TaV intermetallic [Cmmm, No. 65], (100) slab, thickness t = 8.0 Å by GGA-PBEsol (remark: doubtful: it includes the strain energy of another functional's geometry) → surface energy 2.6 J/m2
lanthanum copper oxyselenide [P4/nmm, No. 129], (100) slab, thickness t = 4.0 Å by vdW-DF-C09 → surface energy 1.0 J/m2